First-principles data

At the LDA level, K2NaN9 (C2/m) (remark: doubtful: it includes the strain energy of another functional's geometry) shows a mixing energy relative to NaN₃ and KN₃ in the C2/m structure of 4.386 meV/atom.